Relaxed structures from a DFT study of one Ne atom in amorphous LaAlO3

They can include metastable forms, forms that only their symmetry keeps from distorting, and reference structures, such as a clean host or a free molecule. Many lattices were held, and may come from another functional. Learned potentials proposed many of the starting structures, and made any amorphous part.

A cell of the film with one added Ne (21 Al, 21 La, 1 Ne and 63 O atoms), relaxed in r2SCAN+rVV10:
106
Lattice="11.4109 -0.0648 0.4733 -0.0711 11.2932 -0.0575 0.4808 -0.0543 11.5943" pbc="T T T"
La 0.932 8.621 0.454
O 6.045 9.306 0.826
La 4.67 11.257 0.848
O 9.365 2.735 0.943
Al 1.265 2.459 1.121
La 8.226 9.575 1.061
O 4.918 2.655 1.282
La 8.159 4.712 1.395
Al 0.487 5.596 1.542
Al 9.744 1.154 1.585
O 2.42 1.27 1.812
O 1.236 4.05 1.901
O 1.578 6.911 2.058
La 3.563 4.748 2.225
O 0.561 10.128 2.243
O 4.889 6.73 2.395
O 11.323 1.498 2.489
O 8.804 0.156 2.706
Al 1.207 0.424 2.761
Al 5.713 2.494 2.814
O 10.104 8.121 2.783
O 10.403 5.301 2.911
O 7.163 3.401 3.02
O 7.822 6.379 3.282
O 5.408 0.844 3.392
Al 9.505 6.665 3.536
Al 2.15 7.455 3.649
Al 5.036 7.982 3.641
O 6.226 9.348 3.732
O 3.409 8.678 3.805
O 4.667 3.496 3.872
Al 11.03 9.133 3.892
O 2.679 5.925 4.267
Al 9.063 0.099 4.434
O 1.627 0.325 4.444
O 0.799 8.321 4.408
Al 5.979 10.942 4.436
La 10.888 3.425 4.617
La 6.377 4.938 4.749
O 1.784 3.275 4.94
O 9.825 9.914 4.876
O 9.921 1.433 5.116
La 3.603 1.854 5.188
O 5.51 7.255 5.19
O 7.551 0.011 5.312
O 9.653 6.824 5.298
O 8.662 4.139 5.485
La 7.703 8.449 5.491
Al 2.277 4.879 5.584
O 4.868 10.892 5.836
La 2.583 9.822 5.897
O 0.694 5.348 6.15
Al 8.898 5.606 6.354
O 5.798 3.05 6.505
O 3.598 4.793 6.738
O 7.358 6.291 6.746
La 11.572 0.787 6.902
O 2.526 0.846 6.952
O 2.395 7.835 7.036
O 0.371 9.896 7.011
La 8.021 2.137 7.057
La 11.219 7.586 7.059
O 10.555 2.907 7.197
O 6.647 9.217 7.403
Al 5.506 10.582 7.487
La 4.944 7.111 7.607
Al 4.796 3.891 7.669
Al 11.209 4.39 7.829
O 9.832 5.501 7.814
O 9.188 8.345 8.136
O 4.21 9.702 8.313
O 6.435 0.548 8.361
O 5.579 5.105 8.652
Al 2.037 7.924 8.744
O 9.103 0.752 8.82
Al 7.643 8.774 8.825
O 0.525 4.039 8.857
O 0.516 7.068 8.932
O 3.966 3.063 8.982
La 2.521 1.272 9.249
O 7.943 3.239 9.217
O 11.713 0.852 9.314
La 7.911 5.586 9.325
O 3.382 7.13 9.538
O 6.581 7.583 9.54
La 10.552 10.097 9.609
Al 7.597 0.317 9.697
O 1.854 9.442 9.677
La 2.466 4.852 9.927
Al 3.605 9.759 9.989
O 8.038 9.952 10.046
La 10.254 2.472 10.188
O 4.049 0.11 10.527
La 5.841 3.156 10.675
Al 10.938 6.649 10.838
O 9.674 5.491 10.919
O 1.717 2.685 11.023
O 6.902 0.978 11.155
O 10.561 8.299 11.414
Ne 1.379 -0.035 11.475
O 6.921 5.126 11.496
O 0.8 6.133 11.495
O 4.056 5.043 11.571
La 5.358 7.192 11.591
O 3.741 9.038 11.613
O 10.181 0.016 11.782

A cell of the film with one added Ne (21 Al, 21 La, 1 Ne and 63 O atoms), relaxed in r2SCAN+rVV10:
106
Lattice="11.4109 -0.0648 0.4733 -0.0711 11.2932 -0.0575 0.4808 -0.0543 11.5943" pbc="T T T"
Ne 10.884 3.999 0.434
La 0.951 8.687 0.449
O 6.086 9.24 0.834
O 9.095 2.522 0.892
La 4.716 11.192 0.859
Al 1.382 2.418 1.125
La 8.278 9.479 1.094
O 4.944 2.615 1.279
La 8.122 4.624 1.388
Al 0.56 5.631 1.536
Al 9.77 1.063 1.559
O 2.46 1.202 1.861
O 1.304 4.052 1.855
O 1.628 6.947 2.053
La 3.608 4.741 2.222
O 0.512 10.125 2.252
O 11.351 1.516 2.426
O 4.921 6.707 2.4
O 8.867 0.052 2.703
Al 1.185 0.405 2.759
Al 5.715 2.451 2.823
O 10.062 8.106 2.821
O 10.464 5.284 2.886
O 7.154 3.363 3.067
O 7.839 6.293 3.273
O 5.422 0.796 3.384
Al 9.515 6.606 3.528
Al 5.068 7.956 3.649
Al 2.176 7.448 3.653
O 6.268 9.312 3.741
O 3.443 8.66 3.817
O 4.654 3.448 3.872
Al 11.022 9.105 3.912
O 2.666 5.904 4.266
Al 9.086 0.059 4.434
O 1.599 0.298 4.442
O 0.815 8.304 4.407
Al 6 10.906 4.437
La 10.911 3.41 4.62
La 6.383 4.893 4.762
O 1.785 3.256 4.919
O 9.846 9.89 4.933
O 9.952 1.409 5.079
La 3.573 1.796 5.153
O 5.532 7.221 5.194
O 7.568 0.006 5.306
O 9.672 6.752 5.295
O 8.687 4.084 5.496
La 7.736 8.398 5.51
Al 2.292 4.848 5.583
O 4.876 10.855 5.824
La 2.59 9.788 5.901
O 0.726 5.293 6.211
Al 8.912 5.551 6.369
O 5.828 3.019 6.492
O 3.632 4.767 6.714
O 7.369 6.233 6.752
La 11.554 0.721 6.894
O 2.513 0.804 6.93
La 8.014 2.089 7.018
O 2.413 7.805 7.045
O 0.402 9.838 7.023
La 11.237 7.532 7.056
O 10.566 2.849 7.234
O 6.644 9.175 7.396
Al 5.505 10.541 7.472
La 4.944 7.064 7.603
Al 4.807 3.841 7.651
O 9.842 5.45 7.831
Al 11.217 4.334 7.877
O 9.18 8.296 8.08
O 6.423 0.51 8.342
O 4.209 9.679 8.31
O 5.563 5.053 8.662
O 9.085 0.667 8.782
Al 2.046 7.933 8.752
Al 7.651 8.717 8.807
O 3.96 2.994 8.933
O 0.485 4.013 8.938
O 0.495 7.125 8.934
O 7.951 3.177 9.198
O 11.696 0.81 9.302
La 2.517 1.185 9.255
La 7.912 5.533 9.337
O 3.386 7.119 9.535
O 6.586 7.529 9.525
La 10.574 10.027 9.61
Al 7.579 0.234 9.667
O 1.881 9.466 9.701
La 2.521 4.808 9.91
Al 3.645 9.738 9.999
O 8.049 9.886 10.033
La 10.154 2.346 10.127
O 4.088 0.083 10.545
La 5.829 3.063 10.656
Al 10.959 6.684 10.864
O 1.97 2.605 11.033
O 9.627 5.608 10.979
O 6.908 0.908 11.125
O 10.59 8.325 11.439
O 6.911 5.029 11.488
O 0.867 6.24 11.499
O 4.066 5.038 11.564
La 5.374 7.164 11.587
O 3.79 9.014 11.616
O 10.342 -0.104 11.788

A cell of the film with one added Ne (21 Al, 21 La, 1 Ne and 63 O atoms), relaxed in r2SCAN+rVV10:
106
Lattice="11.3335 0.2882 -0.0086 0.2871 11.6971 -0.0425 -0.0135 -0.0481 11.3917" pbc="T T T"
O 6.248 4.038 -0.001
O 0.759 9.91 -0.021
Al 6.634 5.752 0.066
Al 2.5 9.657 0.078
O 3.034 8.018 0.416
Al 10.672 9.236 0.419
La 11.217 1.085 0.629
O 5.1 1.347 0.592
Al 2.32 3.773 0.576
O 9.502 3.078 0.913
O 8.079 6.34 0.909
O 5.42 6.739 0.902
Al 5.387 2.984 1.14
O 1.59 5.307 1.067
La 10.281 5.297 1.052
O 1.193 2.625 1.235
O 3.181 10.841 1.157
O 3.794 3.597 1.501
Al 4.065 7.492 1.743
La 5.677 11.084 2.026
O 9.277 0.471 2.062
O 10.489 9.456 2.228
O 7.643 9.81 2.306
O 6.404 2.74 2.541
O 4.93 8.819 2.542
Al 9.143 10.625 2.638
La 7.125 7.649 2.699
Al 1.822 5.726 2.817
Al 2.459 10.758 2.758
O 0.896 0.248 2.895
O 3.359 6.568 3.035
La 2.527 2.077 3.143
La 8.831 2.595 3.08
O 0.439 6.734 3.132
O 9.598 4.868 3.216
Ne 6.905 5.025 3.377
Al 0.317 8.424 3.412
O 1.868 9.257 3.418
O 3.795 11.331 3.749
O 2.105 4.347 3.917
O 6.51 0.411 4.009
Al 6.054 2.094 4.138
O 9.006 10.626 4.438
O 4.434 2.446 4.599
O 5.846 7.122 4.647
O 8.905 7.468 4.551
Al 9.66 5.778 4.695
La 4.375 5.044 4.845
La 4.066 8.859 4.83
O 7.252 2.851 5.125
O 11.042 9.111 5.08
O 9.836 1.888 5.171
La 0.366 11.521 5.166
O 1.71 1.52 5.32
Al 9.277 9.06 5.26
Al 7.396 11.064 5.285
O 11.134 5.665 5.619
O 5.751 10.381 5.73
O 8.572 5.114 5.938
O 3.095 7.048 6.102
La 3.739 0.56 6.209
Al 8.408 2.1 6.187
La 1.298 3.632 6.162
O 7.908 9.434 6.34
O 2.453 10.539 6.481
O 7.498 0.582 6.639
La 7.303 6.863 6.556
O 3.351 4.118 6.674
La 0.734 7.224 6.716
O 5.392 5.625 7.046
Al 4.216 6.893 7.438
Al 6.347 9.753 7.417
O 11.083 11.858 7.418
O 5.208 8.364 7.504
O 9.496 7.139 7.738
O 9.001 2.536 7.805
La 10.02 4.834 7.857
O 5.69 11.319 8.11
Al 6.746 0.793 8.249
O 0.419 2.494 8.231
O 0.865 5.401 8.176
Al 10.421 1.595 8.349
O 3.278 1.804 8.331
La 4.565 3.992 8.626
La 1.398 10.427 8.613
O 6.193 2.39 8.665
O 0.972 8.217 8.748
O 7.249 9.237 8.978
O 3.705 6.526 9.064
Al 1.827 2.224 9.267
O 7.559 0.326 9.723
O 6.686 6.421 9.851
La 8.864 7.447 9.889
O 3.342 9.886 9.943
O 10.125 1.413 10.036
O 9.395 4.949 10.065
La 1.571 6.433 10.126
La 5.152 8.235 10.116
La 4.152 0.304 10.18
O 1.678 0.733 10.183
O 2.432 3.641 10.21
Al 7.685 10.405 10.299
La 8.211 2.712 10.371
O 9.149 9.693 11.024
O 6.118 10.252 11.156
O 10.825 7.502 11.336

A cell of the film with one added Ne (21 Al, 21 La, 1 Ne and 63 O atoms), relaxed in r2SCAN+rVV10:
106
Lattice="11.3335 0.2882 -0.0086 0.2871 11.6971 -0.0425 -0.0135 -0.0481 11.3917" pbc="T T T"
Al 6.83 5.858 0.018
O 0.808 9.869 0.014
O 6.334 4.154 0.054
Al 2.565 9.677 0.058
O 3.144 8.046 0.394
Al 10.692 9.211 0.426
Al 2.227 3.658 0.511
O 5.543 1.381 0.551
La 11.158 1.033 0.665
O 5.613 6.898 0.841
O 9.402 3.052 0.937
O 1.594 5.235 1.007
La 10.265 5.275 1.044
O 8.217 6.377 0.958
O 3.259 10.879 1.125
Al 5.465 3.034 1.152
O 1.079 2.591 1.258
O 3.742 3.314 1.323
Al 4.197 7.521 1.714
La 5.775 11.062 2.041
O 9.338 0.441 2.228
O 10.513 9.414 2.227
O 7.698 9.815 2.407
O 4.993 8.824 2.601
O 6.272 3.039 2.715
Al 1.882 5.686 2.733
La 7.26 7.598 2.738
Al 2.502 10.723 2.719
Al 9.212 10.576 2.801
O 0.918 0.181 2.871
O 3.467 6.457 2.885
La 2.515 2.01 3.118
La 8.745 2.623 3.11
O 0.507 6.698 3.058
O 9.524 4.87 3.259
O 1.939 9.194 3.335
Al 0.363 8.379 3.398
O 3.823 11.328 3.711
O 2.143 4.308 3.848
O 6.636 0.49 3.983
Al 6.025 2.132 4.217
O 5.911 6.946 4.595
O 8.921 7.44 4.57
O 9.118 10.546 4.601
O 4.383 2.369 4.677
Al 9.656 5.774 4.745
La 4.409 5.005 4.784
La 4.061 8.892 4.812
O 11.137 9.056 5.056
La 11.601 11.765 5.115
O 9.787 1.91 5.192
O 7.183 2.909 5.241
O 1.647 1.468 5.279
Al 7.435 11.029 5.264
O 11.163 5.641 5.62
Al 9.389 8.881 5.617
O 5.694 10.473 5.687
O 3.153 7.028 6
La 1.256 3.576 6.066
O 8.635 5.14 6.077
La 3.697 0.525 6.207
Al 8.363 2.087 6.215
O 7.754 9.421 6.269
O 2.456 10.439 6.417
La 7.244 6.862 6.489
O 7.465 0.562 6.643
O 3.258 4.167 6.66
La 0.801 7.224 6.692
O 5.385 5.582 7.039
O 9.66 7.832 7.199
Al 4.223 6.88 7.373
O 5.219 8.353 7.424
Al 6.316 9.774 7.365
O 11.074 11.811 7.42
O 8.953 2.49 7.842
La 10.033 4.715 7.912
O 5.646 11.291 8.14
Al 6.707 0.764 8.241
O 0.359 2.453 8.185
O 3.224 1.761 8.298
O 0.692 5.476 8.287
Al 10.371 1.529 8.363
La 4.471 3.948 8.553
La 1.461 10.415 8.573
O 6.092 2.327 8.717
O 0.944 8.245 8.766
O 7.287 9.261 8.925
O 3.68 6.576 8.983
Al 1.765 2.161 9.229
La 9.089 7.605 9.576
O 7.59 0.303 9.674
O 6.909 6.567 9.811
O 3.404 9.931 9.925
O 9.345 4.982 10.025
O 10.108 1.417 10.061
O 2.323 3.583 10.146
La 5.222 8.255 10.063
La 4.206 0.364 10.25
O 1.671 0.704 10.196
La 1.592 6.48 10.152
Al 7.706 10.397 10.273
La 8.118 2.642 10.407
O 9.19 9.659 10.95
Ne 3.998 5.322 11.142
O 6.157 10.251 11.148
O 10.825 7.498 11.258

A cell of the film with one added Ne (21 Al, 21 La, 1 Ne and 63 O atoms), relaxed in r2SCAN+rVV10:
106
Lattice="11.3335 0.2882 -0.0086 0.2871 11.6971 -0.0425 -0.0135 -0.0481 11.3917" pbc="T T T"
O 6.278 4.13 0.005
Al 6.737 5.84 0.047
O 0.762 9.905 0.035
Al 2.516 9.694 0.083
O 3.064 8.056 0.424
Al 2.254 3.731 0.547
Al 10.656 9.237 0.453
O 5.394 1.395 0.63
La 11.158 1.058 0.688
O 5.462 6.801 0.84
O 9.394 3.068 0.942
O 1.576 5.286 1.033
O 8.115 6.32 1.024
La 10.225 5.317 1.056
Al 5.433 3.071 1.177
O 3.214 10.886 1.154
O 1.122 2.613 1.251
O 3.751 3.483 1.405
Al 4.108 7.497 1.735
La 5.722 11.061 2.073
O 9.302 0.455 2.24
O 10.473 9.436 2.252
O 7.656 9.819 2.432
O 4.948 8.803 2.592
O 6.306 3.044 2.711
Al 2.461 10.736 2.746
Al 1.823 5.703 2.778
La 7.196 7.603 2.756
Al 9.167 10.594 2.822
O 0.891 0.211 2.891
O 3.381 6.512 2.975
La 2.515 2.029 3.121
La 8.758 2.644 3.14
O 0.439 6.709 3.088
O 9.541 4.872 3.283
Al 0.312 8.394 3.422
O 1.885 9.215 3.369
O 3.79 11.322 3.738
O 2.088 4.31 3.871
O 6.59 0.486 4.015
Al 6.025 2.148 4.218
O 5.865 6.958 4.612
O 8.884 7.454 4.576
O 9.074 10.555 4.624
O 4.38 2.395 4.663
La 4.356 5.012 4.815
Al 9.651 5.798 4.757
La 4.015 8.877 4.828
O 11.095 9.073 5.08
La 11.596 11.762 5.136
O 9.784 1.905 5.224
O 1.644 1.475 5.285
O 7.186 2.899 5.261
Al 7.391 11.024 5.29
O 11.152 5.666 5.644
Al 9.35 8.89 5.635
O 5.653 10.451 5.708
La 1.22 3.57 6.079
O 8.63 5.164 6.085
O 3.111 7.04 6.071
La 3.682 0.535 6.213
Al 8.354 2.064 6.241
O 7.715 9.414 6.294
O 2.43 10.452 6.429
La 7.21 6.859 6.489
O 7.431 0.555 6.676
O 3.226 4.138 6.675
La 0.768 7.251 6.717
O 5.331 5.586 7.037
O 9.63 7.839 7.219
Al 4.188 6.871 7.436
Al 6.277 9.757 7.396
O 11.068 11.828 7.441
O 5.181 8.341 7.483
O 8.937 2.488 7.867
La 10.05 4.737 7.931
O 0.334 2.478 8.238
O 5.607 11.27 8.159
Al 6.664 0.741 8.275
O 3.171 1.757 8.312
Ne 7.257 4.497 8.348
O 0.712 5.482 8.292
Al 10.358 1.538 8.39
La 4.418 3.939 8.594
La 1.453 10.432 8.592
O 5.989 2.256 8.792
O 0.961 8.253 8.798
O 7.256 9.271 8.954
O 3.706 6.504 9.072
Al 1.745 2.184 9.272
La 9.057 7.619 9.601
O 7.555 0.305 9.715
O 6.892 6.621 9.885
O 9.4 5.058 10.048
O 3.37 9.94 9.957
O 10.081 1.406 10.085
La 5.185 8.259 10.115
O 1.642 0.725 10.231
O 2.361 3.61 10.181
La 1.581 6.483 10.184
La 4.178 0.377 10.26
Al 7.67 10.396 10.307
La 8.109 2.617 10.439
O 9.15 9.668 10.984
O 6.123 10.262 11.183
O 10.792 7.522 11.294

A cell of the film (21 Al, 21 La and 63 O atoms), relaxed in r2SCAN+rVV10:
105
Lattice="11.3335 0.2882 -0.0086 0.2871 11.6971 -0.0425 -0.0135 -0.0481 11.3917" pbc="T T T"
O 6.283 4.106 -0.009
Al 6.741 5.818 0.001
O 0.766 9.886 0.014
Al 2.517 9.663 0.074
O 3.07 8.029 0.414
Al 10.66 9.22 0.436
Al 2.278 3.734 0.546
O 5.313 1.38 0.647
La 11.175 1.055 0.667
O 5.474 6.783 0.809
O 9.443 3.072 0.932
O 8.128 6.351 0.943
O 1.568 5.276 1.033
La 10.23 5.318 1.051
O 3.216 10.857 1.141
O 1.167 2.587 1.233
Al 5.431 3.061 1.169
O 3.769 3.531 1.426
Al 4.124 7.475 1.72
La 5.731 11.042 2.069
O 9.316 0.436 2.219
O 10.485 9.415 2.239
O 7.671 9.793 2.422
O 4.967 8.78 2.576
O 6.335 3.014 2.681
La 7.212 7.58 2.74
Al 2.471 10.726 2.737
Al 1.838 5.693 2.776
Al 9.179 10.577 2.809
O 0.906 0.207 2.881
O 3.398 6.499 2.967
La 2.536 2.024 3.115
La 8.777 2.626 3.114
O 0.455 6.698 3.094
O 9.497 4.898 3.255
Al 0.323 8.385 3.418
O 1.893 9.209 3.367
O 3.804 11.307 3.726
O 2.105 4.304 3.875
O 6.608 0.469 4.001
Al 6.048 2.133 4.195
O 4.406 2.386 4.648
O 5.879 6.957 4.61
O 8.889 7.454 4.575
O 9.09 10.544 4.611
Al 9.636 5.791 4.746
La 4.384 5.002 4.812
La 4.035 8.868 4.819
O 11.108 9.064 5.079
La 0.282 11.477 5.131
O 9.805 1.903 5.198
O 7.214 2.892 5.222
O 1.668 1.477 5.284
Al 7.414 11.023 5.287
O 11.138 5.638 5.631
Al 9.362 8.887 5.633
O 5.672 10.451 5.703
La 1.26 3.577 6.089
O 8.61 5.154 6.074
O 3.132 7.024 6.061
La 3.704 0.537 6.211
Al 8.377 2.072 6.221
O 7.738 9.425 6.305
O 2.457 10.455 6.429
La 7.221 6.868 6.503
O 7.466 0.559 6.663
O 3.271 4.138 6.679
La 0.778 7.228 6.699
O 5.375 5.583 7.053
O 9.638 7.821 7.22
Al 4.208 6.864 7.428
Al 6.288 9.769 7.393
O 11.093 11.833 7.423
O 5.188 8.348 7.475
O 8.985 2.503 7.837
La 10.031 4.739 7.891
O 5.637 11.303 8.146
O 0.382 2.482 8.226
Al 6.704 0.767 8.261
O 3.246 1.769 8.332
O 0.705 5.467 8.279
Al 10.403 1.549 8.371
La 4.506 3.955 8.603
La 1.458 10.415 8.578
O 6.143 2.355 8.704
O 0.995 8.231 8.771
O 7.254 9.263 8.956
O 3.719 6.502 9.061
Al 1.795 2.194 9.262
La 9.036 7.594 9.604
O 7.55 0.317 9.724
O 6.868 6.553 9.81
O 3.374 9.911 9.949
O 9.342 4.998 10.016
O 10.105 1.405 10.061
La 5.19 8.243 10.105
O 1.665 0.719 10.201
O 2.391 3.622 10.181
La 1.596 6.457 10.163
La 4.169 0.338 10.265
Al 7.676 10.4 10.3
La 8.157 2.675 10.384
O 9.153 9.654 10.97
O 6.129 10.252 11.177
O 10.794 7.505 11.266

A cell of the film with one added Ne (21 Al, 21 La, 1 Ne and 63 O atoms), relaxed in r2SCAN+rVV10:
106
Lattice="11.9052 0.3517 0.0342 0.347 11.219 -0.4251 0.0254 -0.4114 11.3609" pbc="T T T"
O 6.958 9.001 -0.118
O 9.162 7.199 0.005
O 12.021 8.459 -0.021
Al 7.452 3.221 0.07
La 6.202 6.381 0.061
O 2.914 9.766 0.093
O 1.757 1.284 0.312
La 2.342 7.354 0.343
La 1.036 3.612 0.531
Al 3.431 1.413 0.76
O 3.84 3.165 0.752
O 11.215 5.365 0.764
Al 8.418 8.581 0.783
O 7.637 4.708 0.96
O 9.277 10.069 1.098
La 5.134 9.787 1.383
O 7.21 2.29 1.538
O 4.442 7.534 1.636
O 10.328 1.093 1.767
O 2.408 5.191 1.879
La 9.494 6.002 1.983
O 7.63 7.665 2.13
La 11.646 9.878 2.16
O 3.91 0.758 2.263
Al 3.833 4.213 2.26
O 5.468 4.842 2.383
Al 6.91 3.792 2.557
O 1.879 8.13 2.724
O 0.327 2.963 2.754
Al 11.097 2.012 3.014
O 10.906 7.722 2.988
O 6.349 11.13 3.008
La 8.165 0.594 3.119
Al 3.534 7.77 3.187
Al 4.893 1.461 3.612
O 3.728 3.041 3.595
O 8.054 4.752 3.594
La 0.92 6.042 3.646
O 4.755 8.871 3.82
O 0.107 0.441 3.879
O 6.369 2.598 3.929
O 10.071 10.435 3.867
La 6.22 6.773 3.971
O 9.694 2.436 4.068
O 3.53 6.381 4.243
Ne 2.55 10.301 4.283
La 1.742 1.958 4.592
Al 9.212 4 4.725
La 9.759 8.435 4.941
O 10.513 5.12 5.073
O 7.465 8.305 5.098
O 4.258 0.891 5.188
O 1.43 4.382 5.191
La 6.025 10.131 5.364
Al 6.878 2.587 5.626
O 0.391 7.488 5.679
La 3.788 4.694 5.881
O 7.4 0.944 6.011
La 10.346 0.771 6.126
O 8.173 3.674 6.101
Al 11.833 4.515 6.156
O 5.824 6.064 6.258
O 11.811 2.795 6.415
O 5.54 2.949 6.7
O 9.711 10.029 6.733
Al 4.332 1.681 6.761
O 2.768 2.407 6.788
La 1.917 9.169 6.825
O 0.612 -0.142 6.922
O 4.232 9.385 7.04
Al 11.731 7.167 7.223
O 9.952 7.377 7.35
La 8.034 5.749 7.509
O 11.915 5.49 7.593
O 3.156 5.766 7.774
O 4.952 0.552 7.947
Al 9.272 8.915 7.993
O 9.667 1.603 8.236
La 4.983 7.274 8.177
O 7.573 8.528 8.238
La 1.187 1.675 8.328
O 0.585 7.824 8.448
La 7.311 1.402 8.461
Al 4.421 10.638 8.61
O 2.639 10.686 8.799
O 9.363 4.535 8.938
O 6.644 6.047 9.208
Al 9.958 2.954 9.315
Al 2.949 4.987 9.341
O 3.274 3.249 9.415
O 10.069 9.135 9.53
O 5.248 9.386 9.503
O 7.78 10.952 9.581
Al 6.978 9.393 9.659
O 11.611 3.053 9.872
Al 11.767 8.946 9.881
La 11.026 5.898 10.049
O 6.176 2.917 10.249
O 12.241 10.581 10.236
O 1.491 5.167 10.304
O 4.084 6.025 10.277
Al 4.494 2.518 10.399
O 8.841 2.286 10.533
Al 2.039 10.505 10.486
O 4.285 0.742 10.556
La 9.593 0.079 11.065

A cell of the film with one added Ne (21 Al, 21 La, 1 Ne and 63 O atoms), relaxed in r2SCAN+rVV10:
106
Lattice="11.9052 0.3517 0.0342 0.347 11.219 -0.4251 0.0254 -0.4114 11.3609" pbc="T T T"
O 6.952 8.924 -0.087
O 9.204 7.176 0.042
O 12.077 8.475 -0.021
Al 7.471 3.165 0.06
La 6.218 6.341 0.096
O 2.922 9.754 0.131
O 1.786 1.269 0.305
La 2.365 7.319 0.381
La 1.106 3.607 0.585
Al 3.451 1.372 0.791
O 3.892 3.118 0.786
Al 8.414 8.536 0.818
O 7.658 4.661 0.942
O 11.452 5.562 0.956
O 9.237 10.032 1.146
Ne 10.028 3.386 1.287
La 5.132 9.764 1.421
O 7.3 2.241 1.549
O 4.451 7.52 1.708
O 10.453 0.895 1.862
O 2.481 5.158 1.925
La 9.528 6.007 2.018
O 7.635 7.604 2.157
La 11.689 9.82 2.225
O 3.919 0.734 2.305
Al 3.892 4.165 2.296
O 5.525 4.802 2.415
Al 6.97 3.746 2.561
O 0.439 2.818 2.78
O 1.865 8.098 2.771
O 6.364 11.101 3.039
Al 11.209 1.874 3.079
O 10.885 7.699 3.06
La 8.194 0.543 3.191
Al 3.519 7.772 3.246
Al 4.924 1.431 3.647
O 3.786 3.011 3.641
O 8.139 4.676 3.584
La 0.915 5.98 3.646
O 6.418 2.56 3.942
O 4.686 8.918 3.876
O 10.098 10.404 3.929
O 0.211 0.321 3.976
La 6.214 6.745 3.997
O 9.794 2.361 4.097
O 3.561 6.384 4.302
La 1.821 1.873 4.661
Al 9.287 3.935 4.731
La 9.758 8.418 5
O 10.585 5.062 5.071
O 7.46 8.294 5.093
O 4.271 0.87 5.228
O 1.482 4.347 5.21
La 6.025 10.108 5.392
Al 6.921 2.566 5.645
O 0.412 7.455 5.687
La 3.818 4.661 5.899
O 7.438 0.916 6.01
O 8.232 3.641 6.105
La 10.42 0.73 6.159
Al 11.893 4.478 6.181
O 5.874 6.026 6.272
O 11.877 2.761 6.457
O 5.583 2.921 6.717
Al 4.377 1.657 6.811
La 1.985 9.132 6.776
O 9.674 10.036 6.805
O 0.702 -0.165 6.922
O 2.809 2.372 6.863
O 4.284 9.345 7.067
Al 11.765 7.143 7.239
O 9.984 7.36 7.373
O 11.941 5.464 7.616
La 8.078 5.693 7.56
O 3.208 5.718 7.804
O 5 0.514 7.982
Al 9.288 8.881 8.046
O 9.755 1.619 8.227
La 5.027 7.227 8.201
O 7.601 8.44 8.291
La 1.209 1.644 8.387
O 0.635 7.816 8.439
La 7.399 1.293 8.463
Al 4.455 10.597 8.637
O 2.676 10.653 8.808
O 9.404 4.528 9.027
O 6.664 5.972 9.237
Al 9.992 2.933 9.356
Al 3 4.95 9.373
O 3.299 3.207 9.469
O 5.269 9.336 9.529
O 10.111 9.092 9.57
O 7.825 10.864 9.61
Al 6.994 9.324 9.697
Al 11.824 8.944 9.869
O 11.624 3.073 9.976
La 11.096 5.886 10.117
O 6.207 2.833 10.237
O 0.359 10.241 10.167
O 1.539 5.15 10.317
O 4.114 6.001 10.318
Al 4.53 2.454 10.421
O 8.845 2.193 10.508
Al 2.063 10.483 10.493
O 4.318 0.683 10.597
La 9.608 -0.003 11.152

A cell of the film with one added Ne (21 Al, 21 La, 1 Ne and 63 O atoms), relaxed in r2SCAN+rVV10:
106
Lattice="12.098 -0.072 0.1081 -0.0784 11.0213 -0.0475 0.1038 -0.0461 11.2442" pbc="T T T"
O 2.647 10.619 0.06
O 8.651 4.776 0.224
La 1.316 6.083 0.176
La 2.751 1.998 0.46
O 3.384 4.549 0.517
O 6.428 9.002 0.474
La 9.486 7.282 0.859
Al 4.608 5.731 1.085
O 8.619 0.02 1.183
O 6.429 2.152 1.203
La 0.32 10.052 1.325
La 4.198 9.483 1.495
Al 7.375 9.769 1.694
La 11.559 3.062 1.894
O 3.57 6.923 1.864
O 1.105 1.625 2.143
La 7.643 3.837 2.199
O 5.757 5.245 2.315
O 4.006 1.161 2.382
O 0.592 5.341 2.537
O 11.365 7.985 2.475
O 6.127 10.656 2.539
Al 5.724 1.338 2.565
O 8.115 8.489 2.636
Al 9.333 0.59 2.76
O 10.761 10.776 2.849
O 9.442 2.33 2.915
O 2.188 9.762 2.87
O 9.976 5.644 3.025
Al 11.574 6.46 3.303
La 2.724 5.335 3.671
La 6.445 6.936 3.896
O 4.635 8.75 3.897
O 6.452 2.053 4.004
Al 2.901 8.723 4.09
O 8.484 0.04 4.217
La 2.325 0.97 4.201
O 7.723 4.595 4.438
O 1.839 7.367 4.363
La 9.869 9.097 4.397
Ne 11.878 2.857 4.628
Al 9.209 5.49 4.626
O 2.766 3.255 4.671
O 4.628 5.66 5.065
O 11.528 6.974 5.059
La 5.904 10.474 5.092
O 8.729 7.088 5.165
La 8.723 2.218 5.393
Al 0.77 8.302 5.534
O 4.328 0.959 5.642
La 5.022 3.242 5.568
O 2.338 9.45 5.61
O 10.24 4.563 5.715
O 11.724 9.568 5.805
O 6.263 7.615 6.063
O 0.854 1.162 6.151
O 0.996 5.285 6.379
Al 11.385 5.742 6.361
Al 5.062 6.474 6.577
O 9.954 0.529 6.696
Al 11.685 0.025 6.844
O 7.158 2.691 7.017
O 4.599 9.658 7.003
Al 3.025 8.818 7.14
La 1.346 3.115 7.216
O 3.534 7.04 7.249
O 1.167 7.838 7.216
O 7.313 10.318 7.167
O 3.643 3.135 7.531
O 5.797 5.16 7.504
Al 1.921 6.29 7.527
La 8.224 7.272 7.6
O 10.857 6.323 7.907
O 9.617 9.014 7.947
Al 8.936 10.625 7.871
Al 7.096 4.086 8.022
Al 5.947 9.655 8.11
La 3.646 0.779 8.252
O 11.484 2.687 8.618
O 8.396 5.087 8.603
O 2.504 9.639 8.593
O 11.746 10.837 8.556
O 6.267 8.098 8.742
O 1.99 5.425 9.024
La 11.625 8.395 9.112
O 5.475 10.863 9.257
La 4.228 4.389 9.409
O 1.714 1.712 9.461
O 8.852 0.265 9.571
Al 12.071 1.301 9.57
La 10.63 4.595 9.616
O 6.652 3.788 9.719
O 4.476 2.168 10.037
Al 2.771 9.153 10.224
La 6.75 1.459 10.267
Al 7.512 5.33 10.332
O 7.945 7.066 10.357
Al 6.089 7.786 10.458
O 4.243 8.262 10.597
O 11.285 6.519 10.732
O 1.316 8.346 10.801
O 5.76 6 10.889
Al 9.776 10.885 10.926
O 11.222 1.004 11.138
O 10.48 9.297 11.114
O 0.226 4.004 11.182
